DFT results

Crystal & Case & Functional & Remark & Quadrupole coupling C_Q of ¹⁷O [MHz] \\
\hline
amorphous InGaZnO4 (cooled at 3 K/ps) & O atom (bonded to 2 Ga and 1 Zn at 1.86 to 1.98 Å), defect-free, quenched sample 4 & LAK on r²SCAN geometries & such values missed their lab check; a learned potential made the glass & 4.76 \\